Formula & Case & Method & Remark & Result \\
\hline
N at the Σ5 (210)[001] symmetric tilt grain boundary in fcc Cu & one solute atom per 0.86 nm² & DFT (r2SCAN) & only its sign was checked against measurements & Rice-Wang ΔW$_{sep}$ per solute, most favorable free-surface site on either side of the fracture (< 0 embrittling) -0.43 eV; change in work of separation per area, solute in the most favourable surface site on either side of the fracture -0.08 J/m² \\
Mo (bcc) sigma-5 (310)[001] symmetric tilt boundary containing F & solute coverage of one atom per 0.78 nm² & DFT-PBEsol & only its sign in r2SCAN was checked against measurements & Rice-Wang ΔW$_{sep}$ per solute, most favorable free-surface site on either side of the fracture (< 0 embrittling) -3.39 eV \\
interstitial oxygen at the (211) twin boundary in C11b MoSi$_{2}$ & solute coverage of one atom per 0.85 nm² & DFT-PBEsol & not checked against measurements & change in Griffith work of interfacial separation per solute atom (Rice-Wang, negative if embrittling), solute kept at the site where cleavage finds it -2.05 eV \\
Ti solute at the Σ3 (111)[1$\bar{1}$0] STGB in fcc Al & solute coverage of one atom per 0.83 nm² & RPBE & only its sign in r2SCAN was checked against measurements; may depend on the cell's size & change in Griffith work of interfacial separation per solute atom (Rice-Wang, negative if embrittling), solute kept at the site where cleavage finds it 0.50 eV \\
Nb at the coincidence interface of Mo(110) with O-terminated α-quartz SiO2(0001) & one solute atom per 1.19 nm², matched at 17:6 surface cells, rotated by 4.7°, SiO2 strained by -0.9% and -4.3% & RPBE & the same calculation in r2SCAN missed its lab check; an idealized interface, with no sites tried inside the SiO2; the partner has distorted; the conductor would break within itself first; the fracture surfaces are metastable; the bare oxygen-rich face may have a lower form & Δ(2γ_int) per solute atom in the Rice-Wang model, solute on the Mo fracture surface (negative = embrittling) 0.48 eV \\
N at the coincidence interface of Mo(110) with N-terminated TiN(111) & A = 0.98 nm² per solute, coincidence lattice of 14:13 surface meshes, azimuthal rotation 0.8°, TiN strained by 0.2% and -2.7% & DFT (r2SCAN) & this method missed its lab check; an idealized interface, with no sites tried inside the TiN; the fracture surfaces are metastable & Δ(2γ_int) per solute atom in the Rice-Wang model, solute on the Mo fracture surface (negative = embrittling) -1.00 eV; solute-induced change in work of separation, with the solute on the Mo side after fracture -0.16 J/m² \\
Cl atom at the [1$\bar{2}$10]-axis symmetric tilt grain boundary on the (10$\bar{1}$2) plane of hcp Ru & solute coverage of one atom per 0.69 nm² & DFT (r2SCAN) & only its sign was checked against measurements & Rice-Wang ΔW$_{sep}$ per solute, most favorable free-surface site on either side of the fracture (< 0 embrittling) -5.50 eV; change in work of separation per area, solute in the most favourable surface site on either side of the fracture -1.29 J/m² \\
F at the Σ3 (111)[1-10] symmetric tilt grain boundary in fcc Ir & one solute atom per 0.77 nm² & DFT-PBEsol & only its sign in r2SCAN was checked against measurements & Rice-Wang ΔW$_{sep}$ per solute, most favorable free-surface site on either side of the fracture (< 0 embrittling) -4.19 eV \\
H at the Cu(111)/β-Si$_{3}$N$_{4}$(0001) coincidence interface & A = 0.50 nm² per solute, coincidence lattice of 9:1 surface meshes, azimuthal rotation 0°, Si$_{3}$N$_{4}$ strained by -0.3% and -0.3% & RPBE & the same calculation in r2SCAN missed its lab check; an idealized interface, with no sites tried inside the Si3N4; the fracture surfaces are metastable; the conductor would break within itself first; includes a transfer of charge that parted faces wouldn't have & Rice-Wang change in cleavage work per impurity atom (negative when embrittling), impurity left on the Si$_{3}$N$_{4}$ side of the cleaved interface -0.83 eV \\
C at the coincidence interface of Ru(0001) with N-terminated WC-type TaN(0001) & one solute atom per 1.01 nm², matched at 16:13 surface cells, rotated by 13.9°, TaN strained by 2.2% and 2.2% & RPBE & the same calculation in r2SCAN missed its lab check; an idealized interface, with no sites tried inside the TaN; the fracture surfaces are metastable & Δ(2γ_int) per solute atom in the Rice-Wang model, solute on the Ru fracture surface (negative = embrittling) -1.00 eV \\
Sb substituting for Si at the Σ11 (113)[1-10] symmetric tilt grain boundary in fluorite CoSi2 & one solute atom per 0.94 nm² & DFT-PBEsol & not checked against measurements; the fracture surfaces are metastable & change in Griffith work of interfacial separation per solute atom (Rice-Wang, negative if embrittling), solute kept at the site where cleavage finds it -1.01 eV \\
interfacial Th at coincident Ir(111)/TiN(001) & A = 1.02 nm² per solute, coincidence lattice of 16:11 surface meshes, azimuthal rotation 4.3°, TiN strained by 3.6% and 0.3% & DFT (r2SCAN) & this method missed its lab check; an idealized interface, with no sites tried inside the TiN & Rice-Wang change in cleavage work per impurity atom (negative when embrittling), impurity left on the TiN side of the cleaved interface 3.03 eV; areal change in work of separation caused by the solute (negative if embrittling), solute on the TiN fracture surface 0.47 J/m² \\
Sb substituting for Si at the coincidence interface of tetragonal WSi$_{2}$(110) with Ti-terminated TiN(111) & A = 0.71 nm² per solute, coincidence lattice of 4:9 surface meshes, azimuthal rotation 0.2°, TiN strained by 1.2% and 0.4% & RPBE & the same calculation in r2SCAN missed its lab check; an idealized interface, with no sites tried inside the TiN; the conductor would break within itself first & Rice-Wang change in cleavage work per impurity atom (negative when embrittling), impurity left on the WSi$_{2}$ side of the cleaved interface -2.27 eV \\
Ti substituting for Al at the Σ5 (310)[001] symmetric tilt grain boundary in θ-CuAl2 & one solute atom per 0.91 nm² & RPBE & not checked against measurements & change in Griffith work of interfacial separation per solute atom (Rice-Wang, negative if embrittling), solute kept at the site where cleavage finds it 0.47 eV \\
interstitial N at the Σ3 (112)[1-10] symmetric tilt grain boundary in L12 Al3Sc & solute coverage of one atom per 1.64 nm² & DFT (r2SCAN) & not checked against measurements; the host has moments that may be an artifact; the cut leaves faces that lie above the crystal's plain ones & Rice-Wang ΔW$_{sep}$ per solute, most favorable free-surface site on either side of the fracture (< 0 embrittling) -0.41 eV; change in work of separation per area, solute in the most favourable surface site on either side of the fracture -0.04 J/m²; E$_{seg}$^FS (interstitial in bulk Al$_{3}$Sc → lowest-energy site on either fracture surface, negative = bound) -1.39 eV \\
Co at the Cu(111)/B1-TaN(111) CSL interface (Ta termination) & A = 0.72 nm² per solute, coincidence lattice of 13:9 surface meshes, azimuthal rotation 13.9°, TaN strained by -2.3% and -2.3% & RPBE & the same calculation in r2SCAN missed its lab check; an idealized interface, with no sites tried inside the TaN; the partner has distorted; the conductor would break within itself first & Rice-Wang change in cleavage work per impurity atom (negative when embrittling), impurity left on the TaN side of the cleaved interface -0.17 eV \\
Ni-substituting Ti at the [001] symmetric tilt Σ5 (310) grain boundary in CsCl-type NiAl & solute coverage of one atom per 0.78 nm² & DFT-PBEsol & not checked against measurements & change in Griffith work of interfacial separation per solute atom (Rice-Wang, negative if embrittling), solute kept at the site where cleavage finds it 0.36 eV \\
interstitial O at the coincidence interface of RuAl(110) with N-terminated TiN(111) & A = 1.64 nm² per solute, coincidence lattice of 13:21 surface meshes, azimuthal rotation 11.3°, TiN strained by 1.7% and -1.2% & DFT-PBEsol & the same calculation in r2SCAN missed its lab check; an idealized interface, with no sites tried inside the TiN & Rice-Wang change in cleavage work per impurity atom (negative when embrittling), impurity left on the TiN side of the cleaved interface 1.14 eV \\
interstitial F at the (131) twin boundary in C54 TiSi2 & one solute atom per 0.73 nm², with a the shortest axis and c the longest & DFT-PBEsol & not checked against measurements & change in Griffith work of interfacial separation per solute atom (Rice-Wang, negative if embrittling), solute kept at the site where cleavage finds it -2.69 eV \\
sigma-5 (210)[001] symmetric tilt grain boundary in fcc Rh with Ru impurity & solute coverage of one atom per 0.81 nm² & RPBE & only its sign in r2SCAN was checked against measurements & change in Griffith work of interfacial separation per solute atom (Rice-Wang, negative if embrittling), solute kept at the site where cleavage finds it 0.25 eV \\
Mg_Si substitutional defect at the (110) twin boundary in MnP-type NiSi & solute coverage of one atom per 0.68 nm² & DFT-PBEsol & not checked against measurements; the fracture surfaces are metastable & Rice-Wang ΔW$_{sep}$ per solute, most favorable free-surface site on either side of the fracture (< 0 embrittling) -0.64 eV \\
B interstitial at the Σ3 (111)[1$\bar{1}$0] symmetric tilt grain boundary in CsCl-type RuAl & solute coverage of one atom per 0.62 nm² & RPBE & not checked against measurements; the fracture surfaces are metastable; the host has moments that may be an artifact & Rice-Wang ΔW$_{sep}$ per solute, most favorable free-surface site on either side of the fracture (< 0 embrittling) -1.59 eV \\
S segregant at the Ta-terminated Rh(111)/WC-type TaN(0001) coincidence interface & A = 1.00 nm² per solute, coincidence lattice of 16:13 surface meshes, azimuthal rotation 13.9°, TaN strained by 1.5% and 1.5% & DFT-PBEsol & the same calculation in r2SCAN missed its lab check; an idealized interface, with no sites tried inside the TaN; the conductor would break within itself first & Rice-Wang change in cleavage work per impurity atom (negative when embrittling), impurity left on the TaN side of the cleaved interface -4.11 eV \\
F at the coincidence interface of Cu(111) with Ru(0001) & one solute atom per 0.72 nm², matched at 13:12 surface cells, rotated by 16.1°, Ru strained by -2.7% and -2.7% & DFT-PBEsol & the same calculation in r2SCAN missed its lab check; an idealized interface, with no sites tried inside the Ru; the conductor would break within itself first & Δ(2γ_int) per solute atom in the Rice-Wang model, solute on the Cu fracture surface (negative = embrittling) -1.96 eV \\
solute Cu at the Mo(110)/bcc-Ta(110) CSL heterointerface & area per solute 0.63 nm², surface cell ratio 9:8, relative rotation 19.5°, residual Ta strain 1.1% / 1.1% & DFT-PBEsol & the same calculation in r2SCAN missed its lab check; an idealized interface, with no sites tried inside the Ta; an atom of the conductor has entered the other material & Δ(2γ_int) per solute atom in the Rice-Wang model, solute on the Mo fracture surface (negative = embrittling) -1.09 eV \\
P substituting for Al at the coincidence interface of RuAl(110) with Si-terminated 3C-SiC(111) & one solute atom per 1.64 nm², matched at 13:20 surface cells, rotated by 16.1°, SiC strained by 0.8% and -1.3% & RPBE & the same calculation in r2SCAN missed its lab check; an idealized interface, with no sites tried inside the SiC; includes a transfer of charge that parted faces wouldn't have & Rice-Wang change in cleavage work per impurity atom (negative when embrittling), impurity left on the SiC side of the cleaved interface 1.45 eV \\
Cl substituting for Mo at the coincidence interface of tetragonal MoSi2(110) with β-Si3N4(0001) & one solute atom per 0.53 nm², matched at 3:1 surface cells, rotated by 29.9°, Si3N4 strained by 3.1% and 2.8% & DFT (r2SCAN) & this method missed its lab check; an idealized interface, with no sites tried inside the Si3N4; the fracture surfaces are metastable & Rice-Wang change in cleavage work per impurity atom (negative when embrittling), impurity left on the MoSi$_{2}$ side of the cleaved interface -0.96 eV; areal change in work of separation caused by the solute (negative if embrittling), solute on the MoSi$_{2}$ fracture surface -0.29 J/m² \\
H segregated to the coincidence interface between Mo(110) and N-terminated wurtzite AlN(000$\bar{1}$) & A = 0.84 nm² per solute, coincidence lattice of 6:5 surface meshes, azimuthal rotation 19.5°, AlN strained by 1.4% and -0.6% & RPBE & the same calculation in r2SCAN missed its lab check; an idealized interface, with no sites tried inside the AlN; includes a transfer of charge that parted faces wouldn't have & Rice-Wang change in cleavage work per impurity atom (negative when embrittling), impurity left on the AlN side of the cleaved interface -2.56 eV \\
Si at the Ru(0001)/TiN(111) coincidence interface with N-terminated TiN & A = 1.01 nm² per solute, coincidence lattice of 16:13 surface meshes, azimuthal rotation 13.9°, TiN strained by 0.3% and 0.3% & RPBE & the same calculation in r2SCAN missed its lab check; an idealized interface, with no sites tried inside the TiN & Δ(2γ_int) per solute atom in the Rice-Wang model, solute on the Ru fracture surface (negative = embrittling) -0.49 eV \\
O interstitial at the coincidence-lattice interface between C54 TiSi$_{2}$(001) and Ti-terminated TiN(111) & interfacial area of 1.38 nm² per solute, 7:19 surface-cell matching, rotated 4.2°, strains of -3.1% and -3.6% applied to TiN, a the shortest and c the longest lattice axis & DFT (r2SCAN) & this method missed its lab check; an idealized interface, with no sites tried inside the TiN; may not be fully relaxed; the host has moments that may be an artifact; the interface was relaxed in a higher electronic state; the conductor would break within itself first & Rice-Wang change in cleavage work per impurity atom (negative when embrittling), impurity left on the TiSi$_{2}$ side of the cleaved interface -0.23 eV; areal change in work of separation caused by the solute (negative if embrittling), solute on the TiSi$_{2}$ fracture surface -0.03 J/m² \\
Mg at the coincidence interface of Cu(111) with N-terminated TiN(111) & one solute atom per 0.66 nm², matched at 4:3 surface cells, rotated by 30°, TiN strained by -2.4% and -2.4% & DFT-PBEsol & the same calculation in r2SCAN missed its lab check; an idealized interface, with no sites tried inside the TiN; the two sides sheared, so it depends on the coverage & Δ(2γ_int) per solute atom in the Rice-Wang model, solute on the Cu fracture surface (negative = embrittling) 0.39 eV \\